Simulation summary

According to AM05, Zn2HgMg2S5 [R3m] has an E_form of -0.95 eV per atom.
At the SOGGA level, Hg4As5P3 [P1] (remark: doubtful) shows a direction-averaged optical dielectric constant of 16.08 and a long-wavelength index of refraction (isotropic average) of 4.010.
According to DFT (PBEsol), Ba2AlNbO6 [Fm-3m] (remark: without LO-TO splitting) has a highest Γ-point phonon frequency of 760 1/cm.
At the PBEsol+SOC level, Sn2CuCo [I-4m2] shows a magnetization M of 0.20 μ_B/atom.
At the PET-OMAD-S (machine-learned potential) level, aluminum monotelluride [Fm-3m] shows a V/N of 24.1 Å³/atom.
At the hybrid DFT (HSE06) level, Pt3YP [P4mm] (ε_biax = -1% in the (001) plane) shows a V/N of 17.0 Å³/atom.
At the rMS-RPBEl level, VPdNi2Ge2 [P4mm] shows a computed band gap Eg of 0.00 eV.
At the LAK level, ScLaSb [I4/mmm] shows a computed band gap Eg of 0.00 eV.